{"compound": "Sn2Mo3V3", "space_group": "R32", "system": "constrained to the V3Mo3Ge2 lattice", "method": "DFT-HSE06", "density of states within about 0.2 eV of the Fermi level [states/eV per atom]": 0.304}
{"compound": "RhLaP", "space_group": "P63/mmc", "method": "DFT (LDA)", "remark": "doubtful: the average over energy may be far from the value at the Fermi level itself, and can even change the other way", "density of states within about 0.2 eV of the Fermi level [states/eV per atom]": 0.887}